V₂TaC₂Si (space group P3m1, #156) by PET-OMat-S (machine-learned potential) → mean atomic volume 11.4 Å³/atom
ordered Sn₀.₇₅Si₀.₂₅O₂ (space group Cmmm, #65), at 15 GPa by rigid-ion Morse (force field) → mean atomic volume 10.4 Å³/atom
AgCuRu (space group I4mm, #107), +0.5% biaxial strain in the (110) plane by PET-OMat-S (machine-learned potential) → mean atomic volume 14.5 Å³/atom
Mo₂NbTi (space group Fm3̄m, #225) by GGA-PBEsol → mean atomic volume 15.8 Å³/atom